First-principles data

Within harmonic transition-state theory on r2SCAN+rVV10//rev-vdW-DF2, AlHBr* → AlBr* + H* on W(110) (remark: the same calculation in rev-vdW-DF2 missed its lab check on barriers) is found to have a log10(k1/s⁻¹), forward step, T = 200 °C of 9.9, a log10(k1/s⁻¹), forward step, T = 300 °C of 10.5, a log10(k1/s⁻¹), forward step, T = 400 °C of 10.9 and a lg(k_rev/s⁻¹) at 300 °C, site-normalised, unit coverages of 8.7.
Within harmonic transition-state theory on optB88-vdW//rev-vdW-DF2, the loss of one Cl atom from adsorbed AlClI to the Al/Ir-terminated IrAl(110) surface, leaving AlI* and Cl* (remark: the same calculation in rev-vdW-DF2 missed its lab check on barriers) is found to have a log10(k1/s⁻¹), forward step, T = 200 °C of 3.7, a log10(k1/s⁻¹), forward step, T = 300 °C of 5.2, a log10(k1/s⁻¹), forward step, T = 400 °C of 6.2 and a lg(k_rev/s⁻¹) at 300 °C, site-normalised, unit coverages of 8.2.
the elementary step NH3* → NH2* + H* on O-covered Ru(0001) with 7.9 preadsorbed O atoms per nm² (1.02 nm² cell) was studied in harmonic transition-state theory on rev-vdW-DF2 (remark: this method missed its lab check on clean surfaces' barriers), where its log10(k1/s⁻¹), forward step, T = 200 °C equals -3.1, its log10(k1/s⁻¹), forward step, T = 300 °C equals -0.2, its log10(k1/s⁻¹), forward step, T = 400 °C equals 1.9, its lg(k_rev/s⁻¹) at 300 °C, site-normalised, unit coverages equals 5.8 and its log10 of the probability of reaction per impinging gas molecule at 300 °C, provided the layer does not block it equals -4.6.
Within harmonic transition-state theory on r2SCAN+rVV10//rev-vdW-DF2, BH* → B* + H* on O-precovered Mo(110) (8.0 O/nm²) (1.12 nm² cell) (remark: the same calculation in rev-vdW-DF2 missed its lab check on clean surfaces' barriers; the barrier may be too high, as the path starts above the reactants' lowest state) is found to have a log10(k1/s⁻¹), forward step, T = 200 °C of 8.4, a log10(k1/s⁻¹), forward step, T = 300 °C of 9.1, a log10(k1/s⁻¹), forward step, T = 400 °C of 9.7 and a lg(k_rev/s⁻¹) at 300 °C, site-normalised, unit coverages of 9.0.
Within harmonic transition-state theory on RPBE//rev-vdW-DF2, the reaction RhF6* → RhF5* + F* on Si-terminated MnP-type RhSi(011) (axes b < a < c) (remark: it probably has a faster way to split) is found to have a log10(k1/s⁻¹), forward step, T = 200 °C of 10.3, a log10(k1/s⁻¹), forward step, T = 300 °C of 10.7, a log10(k1/s⁻¹), forward step, T = 400 °C of 11.1, a lg(k_rev/s⁻¹) at 300 °C, site-normalised, unit coverages of -10.0 and a log10 of the reaction probability per incident gas molecule at 300 °C of 0.0.
Within harmonic transition-state theory on rev-vdW-DF2, the formation of Al(CH3CH(CH2)CH3)2Br* and TiBr3* from Al(CH3CH(CH2)CH3)2* and TiBr4* on the Al termination of γ-TiAl(110) (remark: this method missed its lab check on barriers; the program warned about an electronic state; close to its periodic image, so may depend on the cell's size; a lower minimum lies just before the saddle) is found to have a log10(kf/s⁻¹) at 200 °C, per site at unit coverages of 9.9, a log10(kf/s⁻¹) at 300 °C, per site at unit coverages of 10.4 and a log10(kf/s⁻¹) at 400 °C, per site at unit coverages of 10.7.
Within harmonic transition-state theory on rev-vdW-DF2, the dissociation step *CH2CH → *CH2 + *CH on the (110) facet of RhAl terminated by both Al and Rh (remark: this method missed its lab check on barriers; the saddle has no imaginary mode on a rigid slab) is found to have a log10(k1/s⁻¹), forward step, T = 200 °C of -3.0, a log10(k1/s⁻¹), forward step, T = 300 °C of -0.2, a log10(k1/s⁻¹), forward step, T = 400 °C of 1.9 and a lg(k_rev/s⁻¹) at 300 °C, site-normalised, unit coverages of 7.9.
the reaction SiBrCH3* → CH3* + SiBr* on Si-terminated TiSi(210) (axes b < c < a) was studied in harmonic transition-state theory on r2SCAN+rVV10//rev-vdW-DF2 (remark: the same calculation in rev-vdW-DF2 missed its lab check on barriers), where its log10(k1/s⁻¹), forward step, T = 200 °C equals -1.4, its log10(k1/s⁻¹), forward step, T = 300 °C equals 1.1, its log10(k1/s⁻¹), forward step, T = 400 °C equals 2.9 and its lg(k_rev/s⁻¹) at 300 °C, site-normalised, unit coverages equals 8.4.
Within harmonic transition-state theory on rev-vdW-DF2, SiClN(CH3)2* → SiN(CH3)2* + Cl* on the Si-terminated tetragonal WSi2(112) surface (remark: this method missed its lab check on barriers) is found to have a log10(k1/s⁻¹), forward step, T = 200 °C of 8.4, a log10(k1/s⁻¹), forward step, T = 300 °C of 9.2, a log10(k1/s⁻¹), forward step, T = 400 °C of 9.7 and a lg(k_rev/s⁻¹) at 300 °C, site-normalised, unit coverages of 7.0.
the decomposition of adsorbed Ta(CH3)3Cl to adsorbed Ta(CH3)3 and adsorbed Cl on the nitrogen-terminated (10-11) face of ε-TaN was studied in harmonic transition-state theory on r2SCAN+rVV10//rev-vdW-DF2 (remark: the same calculation in rev-vdW-DF2 missed its lab check on barriers), where its log10(k1/s⁻¹), forward step, T = 200 °C equals 10.9, its log10(k1/s⁻¹), forward step, T = 300 °C equals 11.2, its log10(k1/s⁻¹), forward step, T = 400 °C equals 11.4 and its lg(k_rev/s⁻¹) at 300 °C, site-normalised, unit coverages equals 6.0.
the reaction CH3CH* → CH3C* + H* on Ni/Si-terminated NiSi(111) was studied in harmonic transition-state theory on r2SCAN+rVV10//rev-vdW-DF2 (remark: the same calculation in rev-vdW-DF2 missed its lab check on barriers), where its log10(k1/s⁻¹), forward step, T = 200 °C equals 1.9, its log10(k1/s⁻¹), forward step, T = 300 °C equals 3.9, its log10(k1/s⁻¹), forward step, T = 400 °C equals 5.4 and its lg(k_rev/s⁻¹) at 300 °C, site-normalised, unit coverages equals 2.7.
AlH2(N(CH3)2)* → AlH(N(CH3)2)* + H* on Al/Sc-terminated Al3Sc(111) was studied in harmonic transition-state theory on RPBE//rev-vdW-DF2, where its log10(k1/s⁻¹), forward step, T = 200 °C equals 11.3, its log10(k1/s⁻¹), forward step, T = 300 °C equals 11.7, its log10(k1/s⁻¹), forward step, T = 400 °C equals 12.0, its lg(k_rev/s⁻¹) at 300 °C, site-normalised, unit coverages equals 9.5 and its log10 of the reaction probability per incident gas molecule at 300 °C equals 0.0.
Within harmonic transition-state theory on rev-vdW-DF2, Ru(PF3)3(a) → Ru(PF3)2(a) + PF3(a) on the (110) face of CsCl-prototype RuSi terminated by both Ru and Si (remark: this method missed its lab check on barriers) is found to have a log10(k1/s⁻¹), forward step, T = 200 °C of 2.8, a log10(k1/s⁻¹), forward step, T = 300 °C of 4.5, a log10(k1/s⁻¹), forward step, T = 400 °C of 5.7 and a lg(k_rev/s⁻¹) at 300 °C, site-normalised, unit coverages of 4.9.
(CH3)3CNH2* → CH3C(CH2)(CH3)NH2* + H* on Ni(111) was studied in harmonic transition-state theory on r2SCAN+rVV10//rev-vdW-DF2 (remark: the same calculation in rev-vdW-DF2 missed its lab check on barriers), where its log10(k1/s⁻¹), forward step, T = 200 °C equals 5.4, its log10(k1/s⁻¹), forward step, T = 300 °C equals 6.6, its log10(k1/s⁻¹), forward step, T = 400 °C equals 7.5, its lg(k_rev/s⁻¹) at 300 °C, site-normalised, unit coverages equals 6.6 and its log10 of the reaction probability per incident gas molecule at 300 °C equals -0.1.
CHCHCHCHC* → CHCHCHC* + CH* on Si-terminated C54-TiSi2(111) was studied in harmonic transition-state theory on r2SCAN+rVV10//rev-vdW-DF2 (remark: the same calculation in rev-vdW-DF2 missed its lab check on barriers; the surface itself rearranges), where its log10(k1/s⁻¹), forward step, T = 200 °C equals -0.2, its log10(k1/s⁻¹), forward step, T = 300 °C equals 2.0, its log10(k1/s⁻¹), forward step, T = 400 °C equals 3.6 and its lg(k_rev/s⁻¹) at 300 °C, site-normalised, unit coverages equals 2.9.
Within harmonic transition-state theory on optB88-vdW//rev-vdW-DF2, the elementary step SiH* + * → H* + Si* on Rh(211) with 20.6 Si/nm² pre-adsorbed (1.07 nm² cell) (remark: the same calculation in rev-vdW-DF2 missed its lab check on clean surfaces' barriers; the surface itself rearranges; the layer rearranges into a lower form than its reference; the layer has a lower arrangement that the search missed; the barrier may be too high, as the path starts above the reactants' lowest state; counts from the reactant's rearranged layer; the top may be too high, as its layer is in a higher form than the reactant's; a lower path, on which other bonds change too, may exist) is found to have a log10(k1/s⁻¹), forward step, T = 200 °C of -0.1, a log10(k1/s⁻¹), forward step, T = 300 °C of 2.2 and a log10(k1/s⁻¹), forward step, T = 400 °C of 3.7.
Within harmonic transition-state theory on rev-vdW-DF2, the reaction Co(tmeda)* → Co* + tmeda* on Co/Si-terminated CoSi(100) (tmeda: tetramethylethylenediamine) (remark: this method missed its lab check on barriers; DFT didn't follow the whole path) is found to have a log10(k1/s⁻¹), forward step, T = 200 °C of -1.4, a log10(k1/s⁻¹), forward step, T = 300 °C of 1.0, a log10(k1/s⁻¹), forward step, T = 400 °C of 2.7 and a lg(k_rev/s⁻¹) at 300 °C, site-normalised, unit coverages of 4.7.
the reaction CH3NCH2* + O* → CH3NCH* + OH* on Cu(111) was studied in harmonic transition-state theory on RPBE//rev-vdW-DF2 (remark: a lower minimum lies just before the saddle), where its log10(kf/s⁻¹) at 200 °C, per site at unit coverages equals 4.2, its log10(kf/s⁻¹) at 300 °C, per site at unit coverages equals 5.7 and its log10(kf/s⁻¹) at 400 °C, per site at unit coverages equals 6.7.
Within harmonic transition-state theory on optB88-vdW//rev-vdW-DF2, the dissociation of adsorbed CHNH2 into adsorbed NH2 and CH on the Si-terminated TaSi2(10-12) surface (remark: the same calculation in rev-vdW-DF2 missed its lab check on barriers; the surface itself rearranges) is found to have a log10(k1/s⁻¹), forward step, T = 200 °C of 3.6, a log10(k1/s⁻¹), forward step, T = 300 °C of 5.3 and a log10(k1/s⁻¹), forward step, T = 400 °C of 6.5.
Within harmonic transition-state theory on optB88-vdW//rev-vdW-DF2, HCHO* → HCO* + H* on the Al-terminated Al3Ta(110) surface (remark: the same calculation in rev-vdW-DF2 missed its lab check on barriers) is found to have a log10(k1/s⁻¹), forward step, T = 200 °C of 4.1, a log10(k1/s⁻¹), forward step, T = 300 °C of 5.8, a log10(k1/s⁻¹), forward step, T = 400 °C of 6.9 and a log10 of the reaction probability per incident gas molecule at 300 °C of 0.0.
the loss of one H atom from adsorbed CH3N(C)CH2CH2N(CH3)CH3 to the Al/Ni-terminated NiAl(110) surface, leaving CH3N(C)CH2CH2N(CH2)CH3* and H* was studied in harmonic transition-state theory on rev-vdW-DF2 (remark: this method missed its lab check on barriers), where its log10(k1/s⁻¹), forward step, T = 200 °C equals -0.8, its log10(k1/s⁻¹), forward step, T = 300 °C equals 1.5, its log10(k1/s⁻¹), forward step, T = 400 °C equals 3.2 and its lg(k_rev/s⁻¹) at 300 °C, site-normalised, unit coverages equals 5.1.
Within harmonic transition-state theory on RPBE//rev-vdW-DF2, the reaction CH3CH2CH3* → CH3CH2CH2* + H* on N/Ti-terminated TiN(100) (remark: the reactant is unbound in this method, so this means little) is found to have a log10(k1/s⁻¹), forward step, T = 200 °C of -5.6, a log10(k1/s⁻¹), forward step, T = 300 °C of -2.6 and a log10(k1/s⁻¹), forward step, T = 400 °C of -0.5.
Within harmonic transition-state theory on r2SCAN+rVV10//rev-vdW-DF2, SiClI2* → SiClI* + I* on the Si-terminated CoSi2(111) surface (remark: the same calculation in rev-vdW-DF2 missed its lab check on barriers) is found to have a log10(k1/s⁻¹), forward step, T = 200 °C of 13.0, a log10(k1/s⁻¹), forward step, T = 300 °C of 13.0, a log10(k1/s⁻¹), forward step, T = 400 °C of 12.9 and a lg(k_rev/s⁻¹) at 300 °C, site-normalised, unit coverages of 7.6.
hydrogen transfer from cyclo[C(CH3)CH2CH2CH2CH]* to the Sc/Si-terminated ScSi(010) surface (forming cyclo[C(CH3)CH2CH2CHCH]* + H*, axes c < a < b) was studied in harmonic transition-state theory on r2SCAN+rVV10//rev-vdW-DF2 (remark: the same calculation in rev-vdW-DF2 missed its lab check on barriers; the program warned about an electronic state), where its log10(k1/s⁻¹), forward step, T = 200 °C equals 6.3, its log10(k1/s⁻¹), forward step, T = 300 °C equals 7.3, its log10(k1/s⁻¹), forward step, T = 400 °C equals 8.0, its lg(k_rev/s⁻¹) at 300 °C, site-normalised, unit coverages equals 4.1 and its log10 of the reaction probability per incident gas molecule at 300 °C equals -1.9.
Within harmonic transition-state theory on r2SCAN+rVV10//rev-vdW-DF2, the reaction SiClI3* → SiI3* + Cl* on Si-terminated Mo3Si(110) (remark: the same calculation in rev-vdW-DF2 missed its lab check on barriers; only an estimate, as no saddle converged; further bonds break past the saddle) is found to have a log10(k1/s⁻¹), forward step, T = 200 °C of 4.3, a log10(k1/s⁻¹), forward step, T = 300 °C of 5.9, a log10(k1/s⁻¹), forward step, T = 400 °C of 7.0, a lg(k_rev/s⁻¹) at 300 °C, site-normalised, unit coverages of 3.8 and a log10 of the reaction probability per incident gas molecule at 300 °C of 0.0.
the reaction Mo(NH2)F* + H* → Mo(NH2)* + HF* on Mo/N-terminated β-Mo2N(001) was studied in harmonic transition-state theory on r2SCAN+rVV10//rev-vdW-DF2 (remark: the same calculation in rev-vdW-DF2 missed its lab check on barriers; the saddle is only one stage's, and another may be higher; DFT didn't follow the whole path), where its log10(kf/s⁻¹) at 200 °C, per site at unit coverages equals -12.2, its log10(kf/s⁻¹) at 300 °C, per site at unit coverages equals -7.5, its log10(kf/s⁻¹) at 400 °C, per site at unit coverages equals -4.3 and its lg(k_rev/s⁻¹) at 300 °C, site-normalised, unit coverages equals 11.8.
Within harmonic transition-state theory on optB88-vdW//rev-vdW-DF2, the reaction NH3* + Cl* → NH2* + HCl* on Si-terminated NiSi2(111) (remark: the same calculation in rev-vdW-DF2 missed its lab check on barriers; a lower minimum lies just before the saddle) is found to have a log10(kf/s⁻¹) at 200 °C, per site at unit coverages of 4.7, a log10(kf/s⁻¹) at 300 °C, per site at unit coverages of 6.6 and a log10(kf/s⁻¹) at 400 °C, per site at unit coverages of 7.9.
CF2O* → CF2* + O* on Ir(111) was studied in harmonic transition-state theory on r2SCAN+rVV10//rev-vdW-DF2 (remark: the same calculation in rev-vdW-DF2 missed its lab check on barriers), where its log10(k1/s⁻¹), forward step, T = 200 °C equals 4.3, its log10(k1/s⁻¹), forward step, T = 300 °C equals 5.9, its log10(k1/s⁻¹), forward step, T = 400 °C equals 7.0, its lg(k_rev/s⁻¹) at 300 °C, site-normalised, unit coverages equals 5.7 and its log10 of the reaction probability per incident gas molecule at 300 °C equals -5.1.
Within harmonic transition-state theory on optB88-vdW//rev-vdW-DF2, CH3CH2NHCH3* ⟶ CH3CHNHCH3* + H* at the Ni-terminated (100) facet of δ-phase Ni2Si (lattice constants b < a < c) (remark: the same calculation in rev-vdW-DF2 missed its lab check on barriers) is found to have a log10(k1/s⁻¹), forward step, T = 200 °C of 1.4, a log10(k1/s⁻¹), forward step, T = 300 °C of 3.5, a log10(k1/s⁻¹), forward step, T = 400 °C of 4.9, a lg(k_rev/s⁻¹) at 300 °C, site-normalised, unit coverages of 7.4 and a log10 of the reaction probability per incident gas molecule at 300 °C of -0.5.
Within harmonic transition-state theory on rev-vdW-DF2, the reaction cyclo[C(CHC)CCHCHCH]* → cyclo[CCCHCHCH]* + CHC* on Al-terminated RuAl(100) (remark: this method missed its lab check on barriers) is found to have a log10(k1/s⁻¹), forward step, T = 200 °C of -0.2, a log10(k1/s⁻¹), forward step, T = 300 °C of 2.2, a log10(k1/s⁻¹), forward step, T = 400 °C of 3.9 and a lg(k_rev/s⁻¹) at 300 °C, site-normalised, unit coverages of 2.6.
Within harmonic transition-state theory on r2SCAN+rVV10//rev-vdW-DF2, the SiFN(CH3)2* → N(CH3)2* + SiF* step on the Si-terminated PtSi(011) surface, indexed with b < a < c (remark: the same calculation in rev-vdW-DF2 missed its lab check on barriers) is found to have a log10(k1/s⁻¹), forward step, T = 200 °C of 6.3, a log10(k1/s⁻¹), forward step, T = 300 °C of 7.6, a log10(k1/s⁻¹), forward step, T = 400 °C of 8.4 and a lg(k_rev/s⁻¹) at 300 °C, site-normalised, unit coverages of 6.0.